Calculated properties

PET-OMat-S (machine-learned potential) gives CoNiFe14N4 (space group I4/mmm) a formation energy from the elements of -0.06 eV per atom.
LDA gives the (11-20) surface of wurtzite InN (space group P63mc) (5.3 Å film) an electron affinity χ of 5.02 eV. Experiment gives InN (P63mc) an electron affinity of 5.8 eV (approximate value).